HSE06 gives Hf2TiGe2 (101) (P4/mbm) (thickness t = 9.8 Å) a calculated Eg of 0.00 eV.

OFR2 predicts that Ag4GaSnSb2 (Pmm2) has a calculated Eg of 0.00 eV.

HSE06 gives Mg2Y3Sc (101) (P4/mmm) (thickness t = 7.0 Å) a calculated Eg of 0.00 eV.

r²SCAN+D3(BJ) predicts that the (100) surface of Hg2ZnTe3 (I-4m2) (11.2 Å film) has a calculated Eg of 0.94 eV.